Simulation summary

C<sub>2</sub>CrTaV [R3m, No. 160], (11-20) surface, d<sub>slab</sub> = 8.9 Å by optPBE-vdW -> net magnetic moment 0.1 μB per atom
BiSb<sub>4</sub>Sn<sub>5</sub> [Fmmm, No. 69], Si<sub>Sn</sub> center (next to 1 Bi and 5 Sb), 1/15 substitution by DFT (PBEsol) -> substitution energy 0.8 eV
CuNiSr<sub>2</sub> [R3m, No. 160], (11-20) surface, d<sub>slab</sub> = 4.2 Å by HISS (remark: doubtful: it includes the strain energy of another functional's geometry) -> surface energy 0.6 J/m²
AuSbSn<sub>2</sub> [R-3m, No. 166] by TM (remark: doubtful: it includes the strain energy of another functional's geometry) -> formation energy -0.1 eV per atom
Cd<sub>3</sub>HgTe<sub>6</sub>Zn<sub>2</sub> [P3m1, No. 156] by DFT (PBEsol) -> elastic constant C13 29.21 GPa, elastic constant C33 76.79 GPa, elastic constant C44 14.36 GPa, Poisson's ratio (Hill average) 0.334
AgF<sub>4</sub>La [P4/mmm, No. 123] by r²SCAN+D3(BJ) -> volume 16 Å³ per atom
TlIn4I5 [Immm], (100) surface, 7.2 Å film by HSE03 -> ionization potential 5.0 eV
MoReS<sub>8</sub>W<sub>2</sub> [Imm2, No. 44], Sb<sub>W</sub> center, 1/4 substitution by HSE06 hybrid DFT (remark: doubtful: the average over energy may be far from the value at the Fermi level itself, and can even change the other way) -> density of states within about 0.4 eV of the Fermi level 0.229 states/eV per atom
Pd<sub>16</sub>ScZr [C2/m, No. 12] by PET-MAD-S 1.6 (machine-learned potential) -> bulk modulus 156 GPa
Pt<sub>3</sub>S<sub>8</sub>V [P-3m1, No. 164], Nb<sub>Pt</sub> center (site 1 of 2), 1/9 substitution by r²SCAN+rVV10 (remark: doubtful: the run may have ended in a false, metastable or unconverged electronic or spin state) -> spin polarisation near the Fermi level 29.31 %, net spin moment of the cell 2.422 μB
Sc4FeRh3 [I4/mmm], neutral Fe vacancy, 32-atom cell by DFT-LDA -> density of states within about 0.4 eV of the Fermi level 0.513 states/eV per atom
CrInS<sub>3</sub> [Cmc2<sub>1</sub>, No. 36] by MS1 -> largest spin moment on one atom 2.964 μB